When the neutral H interstitial in Cd$_3$ZnS$_4$ [Cc] (relative to the pure elements, supercell of 32 atoms) is calculated with HSE06 (remark: doubtful: it includes the strain energy of another functional's geometry), the defect formation energy is 2.4 eV. When a neutral vacant In site in NiAgIn$_4$ [P4/mmm] (relative to the pure elements, supercell of 24 atoms) is calculated with LDA (remark: doubtful: it includes the strain energy of another functional's geometry), the defect formation energy is 1.7 eV. When a neutral Pt-on-Hf antisite in MgHfPtPd [F-43m] (32-atom cell, from the pure elements) is calculated with mBEEF (remark: doubtful: it includes the strain energy of another functional's geometry), the defect formation energy is 1.7 eV. When a neutral Fe-on-Sn antisite defect in tetragonal Heusler FeRh$_2$Sn (relative to the pure elements, supercell of 32 atoms) is calculated with MACE-MPA-0 (machine-learned potential), the defect formation energy is 1.3 eV. We ran PBEsol on a neutral Ga-on-P antisite defect (next to 1 Ga and 3 In) in In$_4$Ga$_2$P$_3$Sb$_3$ [C2] (relative to the pure elements, supercell of 24 atoms) (remark: doubtful: it relaxed to a cell whose proportions differ from the given one's by over 8%) and found that its defect formation energy is 1.3 eV. When a neutral C interstitial in TiHfCN [P4/mmm] (32-atom cell, from the pure elements) is calculated with r²SCAN, the defect formation energy is 4.0 eV. We ran optPBE-vdW on a neutral P-on-Ga antisite defect in GaPOS$_3$ [P1] (relative to the pure elements, supercell of 36 atoms) (remark: doubtful: it includes the strain energy of another functional's geometry) and found that its defect formation energy is 2.9 eV. We ran r²SCAN on a neutral Cs interstitial in CsRbH2 [P4/mmm] (32-atom cell, from the pure elements) and found that its defect formation energy is 4.7 eV. When neutral interstitial Cu in CsCuZnSe$_2$ [Cmme] (relative to the pure elements, supercell of 30 atoms) is calculated with PET-OMat-S (machine-learned potential), the defect formation energy is 1.1 eV. We ran SCAN+rVV10 on a neutral Mg-on-Ni antisite defect in MgScNi$_4$ [F$\bar{4}$3m] (relative to the pure elements, supercell of 24 atoms) (remark: doubtful: it includes the strain energy of another functional's geometry) and found that its defect formation energy is 0.9 eV. We ran PBEsol on a neutral La-on-Ca antisite in CaLaCo4 [F-43m] (24-atom cell, from the pure elements) and found that its defect formation energy is -0.6 eV. When neutral interstitial Hf in magnesium hafnate [R$\bar{3}$] (relative to the pure elements, supercell of 40 atoms) is calculated with PBEsol, the defect formation energy is 6.0 eV.